DFT results

| Formula | Space group | System | Functional | Remark | Result |
|---|---|---|---|---|---|
| CSnTi3 | C2/m | Ta-on-Ti substitution (site 2 of 2), 1 out of 18 | r2SCAN+SOC | doubtful: it includes the strain energy of another functional's geometry | substitution energy E_sub 0.95 eV |
| Ga3Al2PSb4 | R3m | (11-20) surface, 8.5 Å film | GGA-PBEsol | - | surface formation energy 0.54 J/m² |